## hexagonal La₆Pt₄NiAuIn₆ (P6̄2m, no. 189)
DFT (r2SCAN) results
electronic DOS in a window of about ±0.4 eV centered on the Fermi energy: 0.625 states/eV per atom
mixing energy relative to La₃Pt₂NiIn₃ and La₃Pt₂AuIn₃ in the P6̄2m structure: -1.311 meV atom⁻¹

## tetragonal Ca₃Pd₂ (P4/mbm, no. 127)
DFT-PBEsol results
electronic DOS in a window of about ±0.4 eV centered on the Fermi energy: 0.449 states/eV per atom

## tetragonal TaIr₂Ga (P4/mmm, no. 123), neutral H interstitial (Hᵢ), calculated in a cell of 32 atoms
DFT (r2SCAN) results
electronic DOS in a window of about ±0.4 eV centered on the Fermi energy: 0.343 states/eV per atom

## Sr2AgSn5 (I4mm), Ge substituting for Sn (8-fold site), 1 in 20
r²SCAN+SOC results
electronic DOS in a window of about ±0.4 eV centered on the Fermi energy: 0.372 states/eV per atom